LaNiC2 [Amm2, orthorhombic], (111)-oriented surface, top layer C, then C and La by DFT-r2SCAN => electron work function 2.70 eV
Cs9Tl4O3 [I23, cubic], (110)-oriented surface, top layer Cs, then Cs, O (out of CsO) and 2 Cs by DFT-r2SCAN => electron work function 1.90 eV
ordered CoGa0.5Al0.5 [Fm-3m, cubic], (110)-oriented surface, top layer Co2GaAl, then Co2GaAl by DFT-r2SCAN => electron work function 4.95 eV
Ti4AlBi2 [I4/mcm, tetragonal], (101)-oriented surface, top layer Ti, then Bi by DFT-r2SCAN => electron work function 3.92 eV
Ba3MoN3 [P6_3/m, hexagonal], (10-11)-oriented surface, top layer Ba, then Ba and N by r2SCAN+rVV10 => electron work function 2.25 eV
Nd3Cu4Ge4 [Immm, orthorhombic], (001)-oriented surface, top layer half a layer of Nd, then 2 Cu by DFT-r2SCAN => electron work function 3.20 eV
Lu2In [P6_3/mmc, hexagonal], (11-20)-oriented surface, top layer Lu2In, then Lu2In by DFT-r2SCAN => electron work function 3.49 eV
Ru2PdGa3 [Cmmm], (001) surface, ending in half a plane of Ga over Ru2Pd by DFT-r2SCAN => electron work function 4.62 eV
Sc3ZnAl3Ge2 [P-62m, hexagonal], (11-20)-oriented surface, top layer Al, then 2 Sc by DFT-r2SCAN => electron work function 3.20 eV
Y5AlTe4 [I4/m, tetragonal], (100)-oriented surface, top layer Te, then Y by r2SCAN+rVV10 => electron work function 2.95 eV
Co2As [Amm2, orthorhombic], (011)-oriented surface, top layer Co, then As by DFT-r2SCAN => electron work function 4.62 eV
NdRu2Ge2 [I4/mmm], (001) surface, ending in Ge over 2 Ru by DFT-r2SCAN => electron work function 4.95 eV
Ba2Pd3AgIn4 [P-4m2], (001) surface, ending in Pd over 2 In by DFT-r2SCAN => electron work function 4.18 eV
SrLaPt2 [Amm2], (011) surface, ending in La over Pt by DFT-r2SCAN => electron work function 2.19 eV
LaRh2P2 [P4/nmm, tetragonal], (001)-oriented surface, top layer La, then Rh by DFT-r2SCAN => electron work function 2.64 eV
TiCoAs [Pnma, orthorhombic], (210)-oriented surface, top layer As, then Ti by DFT-r2SCAN => electron work function 4.32 eV
orthorhombic Mo2NiB2, (011)-oriented surface, top layer Ni, then MoB by DFT-r2SCAN => electron work function 4.64 eV
Hf4CuP [P4/mcc], (100) surface, ending in half a plane of Cu over Hf by DFT-r2SCAN => electron work function 3.80 eV
C15 HfNi2 [Fd-3m], (111) surface, ending in 3 Ni over Hf by DFT-r2SCAN => electron work function 4.79 eV
Hf4NiP [P4/mcc, tetragonal], (100)-oriented surface, top layer Hf, then Hf and Ni by DFT-r2SCAN => electron work function 3.71 eV
Y3Ir2PdIn2Sn [Amm2, orthorhombic], (131)-oriented surface, top layer PdIn, then Y by DFT-r2SCAN => electron work function 3.99 eV
ordered Sr0.25Ca0.75Al2 [R3m, rhombohedral], (01-12)-oriented surface, top layer half a layer of Al, then SrCa by DFT-r2SCAN => electron work function 2.59 eV
MgZrNi2Bi2 [I-42d], (110) surface, ending in MgZrNi2Bi2 over MgZrNi2Bi2 by DFT-r2SCAN => electron work function 3.88 eV
NdPt [Pnma, orthorhombic], (100)-oriented surface, top layer Nd, then Pt by DFT-r2SCAN => electron work function 2.26 eV